Computed values

(2×1) Si(100) with F on every dimer atom, one each, etch step (*Si)2GeF2 + HF(g) → (*Si)GeF3 + *SiH (HF breaking the Ge-Si back bond; once the site has reacted with 1 F2; Ge in place of the reacting Si atom), surface unit cell of 1.18 nm²; transition-state theory on r2SCAN+rVV10 (remark: this method missed its lab check on barriers); log10 of the rate of crossing the barrier in s⁻¹ (from the gas at 1 Torr, per free site, 25 °C): -18.3; log10 of the rate of crossing the barrier in s⁻¹ (from the gas at 1 Torr, per free site, 250 °C): -9.3; log10 of the rate of crossing the barrier in s⁻¹ (from the gas at 1 Torr, per free site, 600 °C): -4.3; log10 of the rate constant of crossing the barrier in s⁻¹ (from the adsorbed state, 25 °C): -14.7; log10 of the rate constant of crossing the barrier in s⁻¹ (from the adsorbed state, 250 °C): -3.1; log10 of the rate constant of crossing the barrier in s⁻¹ (from the adsorbed state, 600 °C): 3.0
α-cristobalite SiO₂(101) surface with 4.9 single silanols/nm², etch step (*O)3Si(CF3) + HF(g) → (*O)2SiF(CF3) + *OH (HF breaking the Si-O back bond), 1.63 nm² supercell; transition-state theory on RPBE//r2SCAN+rVV10 (remark: r2SCAN+rVV10 missed its lab check on barriers); log10 of the rate of crossing the barrier in s⁻¹ (from the gas at 1 Torr, per free site, 25 °C): -18.8; log10 of the rate of crossing the barrier in s⁻¹ (from the gas at 1 Torr, per free site, 250 °C): -9.7; log10 of the rate of crossing the barrier in s⁻¹ (from the gas at 1 Torr, per free site, 600 °C): -4.9; log10 of the rate constant of crossing the barrier in s⁻¹ (from the adsorbed state, 25 °C): -12.0; log10 of the rate constant of crossing the barrier in s⁻¹ (from the adsorbed state, 250 °C): -1.6